Computed values

Crystal	Symmetry	Case	Functional	Remark	Result
Zn4As7P	P1	-	r²SCAN	-	directional harmonic mean hole mass ⟨1/mh*⟩⁻¹ 0.450 mₑ; 50th-percentile optical transition energy 4.104 eV; energy relative to the composition-weighted average of ZnP2 and ZnAs2 in their Pna21 forms 8.038 meV atom⁻¹
Rh2PtAl	I-4m2	neutral aluminum-on-platinum antisite defect (Al_Pt), 32-atom host supercell	rev-vdW-DF2	-	DOS within ~0.4 eV of EF 0.920 states/eV per atom
(1 1 0)-oriented NiFe surface	I41/amd	9.9 Å thick film	PET-OMat-S (machine-learned potential)	-	surface energy per unit area 2.3 J/m^2
(1 0 1)-oriented Nb3Pd2 surface	I4/mmm	5.5 Å thick film	HSE	doubtful: it includes the strain energy of another functional's geometry	surface energy per unit area 2.3 J/m^2
La2MnRh3Sb4	P-4m2	neutral antimony-on-rhodium antisite defect (Sb_Rh) (4-fold site), 30-atom host supercell	r²SCAN	-	DOS within ~0.4 eV of EF 0.420 states/eV per atom; spin polarization around the Fermi energy -13.06 %; cell spin magnetic moment 11.72 μ_B; largest local magnetic moment (spin contribution) 4.120 μ_B
RuNiAl12	Amm2	neutral Al vacancy (next to 9 Al and 2 Ni), 28-atom cell, from the pure elements	GGA-PBEsol	-	ΔEf 0.3 eV
Hf2TiSiO8	I-4m2	substitutional indium on the silicon site (In_Si), site fraction 1/4	HSE	-	theoretical maximum bandgap in the neighbourhood of the Fermi energy 5.287 eV; theoretical energy gap between occupied and unoccupied states 0.000 eV; cell spin magnetic moment 1 μ_B; largest local magnetic moment (spin contribution) 0.119 μ_B
La3Ag3Ga6AlIn2	F222	-	optPBE-vdW	-	DOS within ~0.4 eV of EF 0.319 states/eV per atom; energy relative to the composition-weighted average of LaAgGa2Al and LaAgGa2In in their I-4m2 forms -0.098 meV atom⁻¹
Mo4SSe6Te	P3m1	neutral interstitial tellurium (Te_i), 48-atom host supercell	sX-LDA	doubtful: the cells may differ in a second way, such as a distortion that only some of them made, so their differences needn't come from the stated change	theoretical energy gap between occupied and unoccupied states 0.074 eV
iron trifluoride (FeF3)	I41/amd	substitutional manganese on the iron site (Mn_Fe), site fraction 1/8	HSE12s	-	theoretical maximum bandgap in the neighbourhood of the Fermi energy 4.705 eV; theoretical energy gap between occupied and unoccupied states 4.705 eV; cell spin magnetic moment 1 μ_B; largest local magnetic moment (spin contribution) 4.367 μ_B
ZrNbMo	Imma	neutral niobium-on-zirconium antisite defect (Nb_Zr), 36 atoms per supercell, pure elements as reference	PET-OMat-S (machine-learned potential)	-	ΔEf 0.4 eV
antimony sulfide iodide (SbSI)	C2/m	substitutional tellurium on the iodine site (Te_I), site fraction 1/12	LDA	doubtful: it includes the strain energy of another functional's geometry	substitutional energy 2.0 eV